AlCoHf (P31m), neutral Co monovacancy (6-fold site), supercell of 27 atoms by HSE06 hybrid DFT -> electronic DOS in a window of about ±0.4 eV centered on the Fermi energy 0.421 states/eV per atom
La2RuPd (Fm-3m) by DFT (PBEsol) -> electronic DOS in a window of about ±0.4 eV centered on the Fermi energy 0.593 states/eV per atom
Al<sub>2</sub>Ge<sub>4</sub>LaSr<sub>2</sub> (C2/m) by DFT (PBEsol) -> electronic DOS in a window of about ±0.4 eV centered on the Fermi energy 0.386 states/eV per atom, mixing enthalpy with respect to C2/m Sr<sub>3</sub>Al<sub>2</sub>Ge<sub>4</sub> and C2/m La<sub>3</sub>Al<sub>2</sub>Ge<sub>4</sub> 33.37 meV per atom
Co<sub>3</sub>PtSc<sub>2</sub> (R-3m) by DFT (PBEsol) -> electronic DOS in a window of about ±0.4 eV centered on the Fermi energy 1.021 states/eV per atom, spin polarization P close to the Fermi level -32.76 %, maximum local spin moment 1.074 μB
Ir<sub>3</sub>W<sub>2</sub>Zn (P4/mmm), neutral Ir monovacancy (next to 4 Ir, 4 W and 4 Zn), supercell of 24 atoms by HSE06 hybrid DFT -> electronic DOS in a window of about ±0.4 eV centered on the Fermi energy 0.378 states/eV per atom
BaMg<sub>2</sub> (P6<sub>3</sub>/mmc), Ca dopant on a Ba site, 1 out of 12 by optB88-vdW -> electronic DOS in a window of about ±0.4 eV centered on the Fermi energy 0.820 states/eV per atom
BaHO<sub>2</sub>V (Pmmm), N dopant on an O site, 1 out of 12 by r2SCAN meta-GGA -> electronic DOS in a window of about ±0.4 eV centered on the Fermi energy 0.253 states/eV per atom, spin polarization P close to the Fermi level 98.16 %, total spin moment m<sub>s</sub> of the cell 11 μB, maximum local spin moment 1.783 μB
Mo<sub>5</sub>W<sub>7</sub> (Cmmm), neutral antisite W on the Mo sublattice (site 3 of 3), supercell of 24 atoms by HSE06 hybrid DFT -> electronic DOS in a window of about ±0.4 eV centered on the Fermi energy 0.396 states/eV per atom